First-principles data

With HSE06 (relaxed in HSE06), we obtain for Cl interstitial in low-density amorphous InGaZnO₄ (4.75 g/cm³) (at a site where it rests at charge -1 as a chloride ion, with Cl bonded to Zn at 2.25 Å, Fermi level at the conduction band minimum, against ½Cl2) (remark: a learned potential made the glass; not checked against measurements; one site in one model) an E^f (q = -1) of -1.88 eV.

Calculations on Cl diffusion along the coincidence interface of Cu(111) with Al-terminated wurtzite AlN(0001) (matched at 13:9 surface cells, rotated by 13.9°, AlN strained by -2.2% and -2.2%) with RPBE (remark: the same calculation in r2SCAN missed its lab check; an idealized interface; may depend on the cell's width) yield a Q = E_f + E_m along [1̄01] (E_f = 0 if no defect must form) of 1.62 eV, a Q = E_f + E_m along [12̄1] (E_f = 0 if no defect must form) of 1.62 eV, an activation energy difference relative to bulk diffusion, along the easiest direction of 0.38 eV and a Q_gb,min − Q_bulk + E_seg of -1.37 eV.